MS0 gives Sn substituting for P (4-fold site) in MgP4 (P21/c) (1 in 32) a total spin moment per cell of 1 μB and a maximum atom-resolved spin moment of 0.318 μB.
r²SCAN gives a neutral Ca monovacancy in K3CaHP2O8 (C2/m) (supercell size: 60 atoms) a total spin moment per cell of 2 μB and a maximum atom-resolved spin moment of 0.204 μB.
r2SCAN+rVV10 gives a substitutional Sb impurity at the Mg site in double perovskite MgLa2GeO6 (1-in-7 replacement) a total spin moment per cell of 1 μB and a maximum atom-resolved spin moment of 0.142 μB.
r²SCAN gives a substitutional Ni impurity in cubic diamond (C) (1-in-54 replacement) (remark: doubtful) a total spin moment per cell of 1.999 μB and a maximum atom-resolved spin moment of 0.940 μB.
GGA-PBEsol predicts that a substitutional Pb impurity at the Ta site (3-fold site) in Ba5Ta4O15 (P-3m1) (1-in-4 replacement) has a total spin moment per cell of 1 μB and a maximum atom-resolved spin moment of 0.322 μB.
WC gives a neutral S monovacancy (next to 3 La) in BaLa2S4 (Cmcm) (supercell size: 28 atoms) (remark: doubtful: the moment doesn't fit the electron count, so bands are partly filled on this k-mesh) a total spin moment per cell of 1.109 μB and a maximum atom-resolved spin moment of 0.264 μB.
r2SCAN+D3(BJ) gives a neutral As monovacancy (next to 3 Al and 1 In) in InGaAlAs3 (P3m1) (supercell size: 24 atoms) (remark: doubtful: the moment doesn't fit the electron count, so bands are partly filled on this k-mesh) a total spin moment per cell of 0.778 μB and a maximum atom-resolved spin moment of 0.049 μB.
MGGAC predicts that Hf substituting for Ga in β-GaS (P63/mmc) (1 in 16) has a total spin moment per cell of 1.038 μB and a maximum atom-resolved spin moment of 0.312 μB.
r2SCAN+D4 predicts that a neutral Ba monovacancy (6-fold site) in Ba4BiI5 (Immm) (supercell size: 30 atoms) has a total spin moment per cell of 2 μB and a maximum atom-resolved spin moment of 0.589 μB.
GGA-PBEsol gives Ir substituting for Co (next to 2 B) in Co21Ga2B6 (Fm-3m) (1 in 21) (remark: doubtful) a total spin moment per cell of 18.1 μB.
HSE predicts that a substitutional Mn impurity at the Nb site (3-fold site) in Ba5Nb4O15 (P-3m1) (1-in-4 replacement) has a total spin moment per cell of 2 μB.
AM05 gives a neutral Mg-on-Zr antisite in MgZrRhIn (F-43m) (supercell size: 32 atoms) (remark: doubtful: the moment doesn't fit the electron count, so bands are partly filled on this k-mesh) a total spin moment per cell of 0.830 μB and a maximum atom-resolved spin moment of 0.042 μB.
r2SCAN+D3(BJ) predicts that a substitutional N impurity at the O site (site 2 of 4) in monoclinic LiBaPO4 (1-in-24 replacement) has a total spin moment per cell of 1 μB and a maximum atom-resolved spin moment of 0.545 μB.
GGA-PBEsol predicts that a neutral Sb monovacancy (site 2 of 7) in GaAl6Sb7 (R3m) (supercell size: 42 atoms) (remark: doubtful) has a total spin moment per cell of 0.203 μB and a maximum atom-resolved spin moment of 0.025 μB.
HSE gives a substitutional B impurity at the Ge site in Mg2GeO4 (Fd-3m) (1-in-8 replacement) a total spin moment per cell of 1 μB and a maximum atom-resolved spin moment of 0.205 μB.
GGA-PBEsol gives a substitutional N impurity at the O site (site 1 of 9) in GaAlO3 (Cm) (1-in-27 replacement) a total spin moment per cell of 1 μB and a maximum atom-resolved spin moment of 0.578 μB.
vdW-DF-cx predicts that a substitutional Sb impurity at the Mg site (4-fold site) in Mg2TiO4 (P4_122) (1-in-8 replacement) has a total spin moment per cell of 1 μB and a maximum atom-resolved spin moment of 0.398 μB.
HSE gives a substitutional In impurity at the Co site in B2 CoSi (with 12.5% indium) (remark: doubtful) a total spin moment per cell of 3.564 μB.
WC predicts that Re substituting for Sr (8-fold site) in SrHfO3 (Cmcm) (1 in 8) has a total spin moment per cell of 3 μB and a maximum atom-resolved spin moment of 2.433 μB.
r2SCAN+rVV10 gives the neutral Rb self-interstitial in Rb2Mn3Se4 (Ibam) (supercell size: 36 atoms) (remark: not the ground state) a total spin moment per cell of 59 μB and a maximum atom-resolved spin moment of 4.479 μB.
TASK gives neutral H at an interstitial site in KLiRhF6 (P312) (supercell size: 27 atoms) a total spin moment per cell of 2 μB and a maximum atom-resolved spin moment of 0.683 μB.
GGA-PBEsol gives a neutral N interstitial in SrMg2N2 (P4mm) (30-atom cell) a total spin moment per cell of 1 μB and a maximum atom-resolved spin moment of 0.263 μB.
r²SCAN predicts that a substitutional Rh impurity at the Ni site in 2H-BaNiO3 (1-in-6 replacement) has a total spin moment per cell of 1 μB and a maximum atom-resolved spin moment of 0.609 μB.
SCAN+rVV10 gives V substituting for Te in Ba2MgTeO6 (Fm-3m) (1 in 4) a total spin moment per cell of 1.001 μB and a maximum atom-resolved spin moment of 0.126 μB.